DFT results

amorphous HfO$_{2}$ with 6.7 OH/nm² after O-H* + Ru(cymene)(chd) → O-Ru(cymene)(chd·H)*, reaction Ru(cymene)(chd·H)* + H2 → RuH(cymene)* + chd·H2, 1.19 nm² cell by optB88-vdW//r2SCAN+rVV10 (remark: not checked against measurements; a lower path may exist; an unconfirmed saddle; one patch of a glass that a learned potential made) -> barrier height measured from the adsorbed state 1.25 eV, apparent activation energy relative to the separated reactants 1.09 eV
amorphous WO3 with 4.1 OH per nm² (a model of tungsten's native oxide), carrying the product of O-H* + Ru(dmbd)(CO)3 → O-Ru(CO)3(dmbd·H)*, reaction Ru(CO)3(dmbd·H)* + H2 → RuH(CO)3* + dmbd·H2, 1.46 nm² cell by r2SCAN+rVV10 (remark: not checked against measurements; a higher saddle may lie on the way; one patch of a glass that a learned potential made) -> barrier height measured from the adsorbed state 1.15 eV, apparent activation energy relative to the separated reactants 1.05 eV
amorphous TiO2 with 4.1 OH per nm², carrying the product of O-H* + Mo(MeCp)(CO)2(NO) → O-Mo(CO)2(NO)* + MeCpH, reaction Mo(CO)2(NO)* + H2 → Mo(CO)(NO)(H2)* + CO, 1.46 nm² cell by rev-vdW-DF2//r2SCAN+rVV10 (remark: not checked against measurements; one patch of a glass that a learned potential made) -> barrier height measured from the adsorbed state 2.06 eV, apparent activation energy relative to the separated reactants 1.76 eV, reaction energy from the separated reactants to the adsorbed products 1.33 eV, ΔE$_{r}$ for non-interacting reactants going to non-interacting products 1.44 eV, byproduct desorption energy, E$_{des}$ 0.11 eV
bare Cu(111) surface, reaction C8H18O3P* + H2O → OctPO3H2 + OH* at a full inhibitor layer of octylphosphonic acid (bound by OctPO3H2 → PC8H18O3* + ½ H2; 5.4 per nm²), 1.48 nm² cell by rev-vdW-DF2//r2SCAN+rVV10 (remark: r2SCAN+rVV10 missed its lab check on layers' densities and losses; a higher saddle may lie on the way; an unconfirmed saddle; includes a rearrangement of the surface; other bonds change too) -> barrier height measured from the adsorbed state 0.62 eV
Mo(110) + (2×1)-O(3-fold hollow) at θ = 1/2, reaction [C4H9S]* + MoCl5 → Cl* + [C4H9S]MoCl4 at a full inhibitor layer of butanethiol (bound by BuSH → C4H9S* + ½ H2; 5.0 per nm²), 1.82 nm² cell by optB88-vdW//r2SCAN+rVV10 (remark: not checked against measurements; an unconfirmed saddle; the adsorbed precursor is ionized, so this holds only at about one per cell) -> barrier height measured from the adsorbed state 1.64 eV
bare TiN(100), reaction MoCl5 → MoCl4* + Cl* at a full inhibitor layer of butanoic acid (bound by nPrCOOH → C4H7O2* + ½ H2; 5.6 per nm²), 1.78 nm² cell by rev-vdW-DF2//r2SCAN+rVV10 (remark: not checked against measurements; an unconfirmed saddle; the adsorbed precursor is ionized, so this holds only at about one per cell) -> barrier height measured from the adsorbed state 2.36 eV
bare c-TaN(100) (distorted), reaction Mo(C6H6)2 → Mo(C6H6)* + C6H6*, 1.54 nm² cell by r2SCAN+rVV10 (remark: this method missed its lab check on barriers; a lower, reacted state exists; a structure isn't fully relaxed; from a constrained structure, not a true saddle; the ideal slab's distortion is peculiar to this cell) -> barrier height measured from the adsorbed state 0.00 eV
clean C54-TiSi$_{2}$(001) surface, reaction C2H3O2* + H2 → AcOH + H* at a full inhibitor layer of acetic acid (bound by AcOH → C2H3O2* + H*; 3.2 per nm²), 1.57 nm² cell by r2SCAN+rVV10 (remark: this method missed its lab check on layers' densities and losses; other bonds change too; the saddle covers only part of the step; the slab has a lower form) -> barrier height measured from the adsorbed state 0.93 eV, apparent activation energy relative to the separated reactants 0.83 eV, max ΔE‡ from a minimum on the path 0.98 eV
(0001)-oriented 4H-SiC whose topmost Si atoms each carry one OH, reaction O-H* + HfCp(NMe2)3 → O-Hf(C5H5)(NMe2)2* + HNMe2 (HfCp(NMe2)3 = (cyclopentadienyl)tris(dimethylamido)hafnium), 0.98 nm² cell by HSE06-D3(BJ)//r2SCAN+rVV10 (remark: r2SCAN+rVV10 missed its lab check on barriers; a higher saddle may lie on the way; on the hexagonally stacked one of this polytype's two terraces) -> barrier height measured from the adsorbed state 0.23 eV, apparent activation energy relative to the separated reactants -0.58 eV
bare Co(0001) surface, reaction Ru(acac)2(CO)2 → Ru(acac)(CO)2* + acac* (Ru(acac)2(CO)2 = bis(acetylacetonato)dicarbonylruthenium), 1.47 nm² cell by RPBE//r2SCAN+rVV10 (remark: r2SCAN+rVV10 missed its lab check on barriers; a higher saddle may lie on the way; crowded by its periodic images; the adsorbed molecule has a nearly broken bond) -> barrier height measured from the adsorbed state 0.34 eV
F/NH-terminated amorphous Si$_{3}$N$_{4}$ (4.3 F nm⁻², 4.3 NH nm⁻²), reaction N-H* + Ru(EtCp)2 → N-Ru(EtCp)* + EtCpH (Ru(EtCp)2 = bis(ethylcyclopentadienyl)ruthenium), 1.16 nm² cell by ωB97M-V//r2SCAN+rVV10 (remark: r2SCAN+rVV10 missed its lab check on barriers; crowded by its periodic images; its edge-sharing tetrahedra may be unusually reactive; one patch of a glass that a learned potential made; the slab has a lower form) -> barrier height measured from the adsorbed state 2.90 eV
disordered RuO2 layer on Ru(0001), with 3.8 OH per nm² (a model of ruthenium's native oxide), reaction O-H* + RuCp2 → O-Ru(C5H5)* + CpH (RuCp2 = bis(cyclopentadienyl)ruthenium), 1.57 nm² cell by RPBE//r2SCAN+rVV10 (remark: r2SCAN+rVV10 missed its lab check on barriers; its electronic state is in doubt; one patch of a glass that a learned potential made) -> barrier height measured from the adsorbed state 1.93 eV, apparent activation energy relative to the separated reactants 2.34 eV